First-principles data

| crystal | space group | functional | n(0) | high-frequency dielectric constant | refractive index n (λ = 589 nm) | double refraction at long wavelengths | Δn at 589 nm | threshold energy for direct absorption of 1 per micrometer [eV] |
|---|---|---|---|---|---|---|---|---|
| Ce2N6PuTa | P2_1/c | r2SCAN shifted to the HSE06 gap | 3.51 | 12.3 | 4.15 | 0.193 | 0.309 | 1.77 |